Task: estimate the PET-OMAD-S (machine-learned potential) result for SrCu₂Al₃ (P6/mmm, No. 191).
Answer: G_VRH 49.91 GPa, VRH Young's modulus 122.9 GPa, single-crystal elastic constant C11 128.5 GPa, single-crystal elastic constant C12 36.14 GPa, single-crystal elastic constant C13 52.02 GPa and single-crystal elastic constant C33 154.3 GPa

Q: What does MACE-MPA-0 (machine-learned potential) give for HfMnFe₆Al₄ (C2/m, No. 12)?
A: The G_VRH is 69.64 GPa, the VRH Young's modulus is 179.4 GPa, the maximum zone-centre phonon frequency ω_max of the modelled cell is 341.5 cm^-1, the Poisson's ratio (Voigt–Reuss–Hill average) is 0.288, the polycrystalline longitudinal elastic wave velocity vl is 5.595 km s⁻¹ and the transverse elastic wave velocity in the polycrystal is 3.052 km s⁻¹.